Calculated properties

W₃Ta [Immm] / SevenNet-l3i5 (machine-learned potential) (remark: without LO-TO splitting) / highest zone-center phonon frequency: 193 cm-1
V₃Hf₃C₂N₄ [P3m1] / DFT (PBEsol) (remark: without LO-TO splitting) / highest zone-center phonon frequency: 663 cm-1
Hg₂Mg₂SSe₃ [P3m1], -3% biaxial strain in the (10-10) plane / PET-OMAD-S (machine-learned potential) (remark: without LO-TO splitting) / highest zone-center phonon frequency: 346 cm-1
Ru₉MoTi₂ [P3̄m1] / DFT (r2SCAN) (remark: without LO-TO splitting) / highest zone-center phonon frequency: 226 cm-1
InBiTe2 [R-3m] / GAM (remark: without LO-TO splitting) / highest zone-center phonon frequency: 94 cm-1
NiCuV₆ [Pm3̄] / DFT (PBEsol) (remark: without LO-TO splitting) / highest zone-center phonon frequency: 317 cm-1
α-strontium metasilicate / DFT (r2SCAN) (remark: without LO-TO splitting) / highest zone-center phonon frequency: 1149 cm-1
Al₂Ga₃TlAs₆ [P3m1], on the lattice of TlGa3Al2P6 / SevenNet-0 (machine-learned potential) (remark: without LO-TO splitting) / highest zone-center phonon frequency: 358 cm-1